Computed values

amorphous oxide with a metal composition of In:Ga:Zn = 2:3:1, Ga atom (bonded to 5 O at 1.86 to 2.07 Å), defect-free, quenched sample 6 by r2SCAN (remark: such values missed their lab check; a learned potential made the glass) => nuclear quadrupole coupling constant C_Q of ⁷¹Ga 12.0 MHz, EFG asymmetry parameter η 0.45